Computed values

| Compound | Space group | Case | Theory | Result | lab value |
|---|---|---|---|---|---|
| PdF2-type NiF2 | Pa-3 | spins up-up-down-down | GGA-PBEsol | largest spin moment on one atom 1.611 μB; energy relative to the parallel start -47.36 meV per Ni atom | NiF2 (rutile, P42/mnm): ordered moment 2 μB (for Ni) |
| C6H18Cr2N12 | R-3 | +1.6% uniaxial strain along [1-100], other dimensions held | HSE06 hybrid DFT | largest spin moment on one atom 2.734 μB | - |
| KCrF₆ | R3̄, #148 | spins parallel | SOGGA | largest spin moment on one atom 0.987 μB | - |
| NiTiO3 | R-3 | - | r2SCAN meta-GGA | largest spin moment on one atom 1.651 μB; energy relative to the R32 order with 88% unlike pairs -27.44 meV/atom | NiTiO3 (trigonal, R-3): ordered moment 2.2 μB (for Ni, 4.2 K) |